First-principles data

| compound | space group | case | theory | remark | result |
|---|---|---|---|---|---|
| trigonal Br6GeRbSb | P312 | - | DFT (PBEsol) | - | formation energy per atom -1.00 eV atom⁻¹ |
| monoclinic GeHgLi2S2Te2 | C2 | - | optB88-vdW | - | theoretical bandgap energy 0.83 eV |
| tetragonal Cl4Fr2Ge | I4/mmm | - | DFT (PBEsol) | - | formation energy per atom -1.52 eV atom⁻¹ |
| rhombohedral ordered SnS1.75Se0.25 | R3m | at 6 GPa | DFT-LDA | - | theoretical smallest valence-to-conduction band gap at the same k-point 0.615 eV |
| tetragonal As4CdGa2Sn | I-42m | - | DFT (PBEsol) | - | GH 31.23 GPa; isotropic Young's modulus in the Voigt–Reuss–Hill (VRH) scheme 80.02 GPa; elastic stiffness c11 88.41 GPa; elastic stiffness c12 46.80 GPa; elastic stiffness c13 46.92 GPa; elastic stiffness c33 90.17 GPa |
| trigonal Pt2SSe5Ta | P3m1 | - | rVV10 | - | lowest Γ-point phonon frequency excluding acoustic modes (imaginary reported as negative) 20.73 cm⁻¹ |
| tetragonal BCaPt3 | P4mm | - | BEEF-vdW | - | formation energy per atom -0.69 eV atom⁻¹ |
| rhombohedral AlBi2Ga3P2 | R3m | - | HSE06 hybrid DFT | - | volume 25.9 Å³/atom |
| tetragonal Cl4Cu2Fe | I-42m | - | MACE-MPA-0 (machine-learned potential) | - | θD^el 181.2 K |
| trigonal NaRhSe2 | P-3m1 | - | r2SCAN meta-GGA | - | formation energy per atom -0.86 eV atom⁻¹ |
| orthorhombic O4SnW | - | +1.5% equibiaxial strain in (100) | r2SCAN+SOC | - | total energy per atom referenced to zero strain 3.582 meV per atom; half-trace of the in-plane stress tensor (compression negative) 2.700 GPa |
| rhombohedral K3SbSe3 | R3m | - | HLE17 | - | electron effective mass m* 1.12 mₑ |
| Ru3Al5 | P-6m2 | - | r2SCAN meta-GGA | - | volume 14.5 Å³/atom |
| hexagonal CaGePd | P63/mmc | - | GAM | doubtful: it relaxed to a cell whose proportions differ from the given one's by over 8% | volume 21.1 Å³/atom |
| tetragonal BaSe2Te | P4mm | - | PET-OMAD-S (machine-learned potential) | - | volume 30.2 Å³/atom |
| trigonal CaLa2Te3 | P-3m1 | - | r2SCAN meta-GGA | - | bulk resistivity at room temperature 59.6 μΩ-cm |
| tetragonal ordered Mg0.2Zn0.8Se | I-4m2 | -4.5% equibiaxial strain in (001) | HISS | - | theoretical smallest valence-to-conduction band gap at the same k-point 3.066 eV |
| trigonal BaPb2Te3 | P-3m1 | - | DD-RSH-CAM | - | theoretical smallest valence-to-conduction band gap at the same k-point 1.709 eV |
| ScSi2 | Cmcm | - | DFT (PBEsol) | - | lowest Γ-point phonon frequency excluding acoustic modes (imaginary reported as negative) 161.2 cm⁻¹ |
| Ba2InO3F | P4/nmm | -1% biaxial strain in the (001) plane | HSE06 hybrid DFT | - | theoretical smallest valence-to-conduction band gap at the same k-point 4.558 eV |
| hexagonal SiSrZn | P63/mmc | - | MS-PBEl | - | formation energy per atom -0.38 eV atom⁻¹ |
| orthorhombic AlB4N5 | Imm2 | - | r2SCAN+D4 | doubtful: it includes the strain energy of another functional's geometry | formation energy per atom -1.27 eV atom⁻¹ |
| monoclinic BrHSTl2 | P21/m | +2% strain applied along the [100] axis | revTPSS | - | theoretical bandgap energy 1.86 eV |
| orthorhombic AgInSr | Imm2 | -2.25% equibiaxial strain in (001) | r2SCAN meta-GGA | - | N(E) within ~0.2 eV of EF 0.587 states/eV per atom; total energy per atom referenced to zero strain 6.342 meV per atom; half-trace of the in-plane stress tensor (compression negative) -1.527 GPa |